DFT results

WTeSe (#58) was studied in r2SCAN+rVV10, where its net magnetization equals 0.00 μ_B/atom.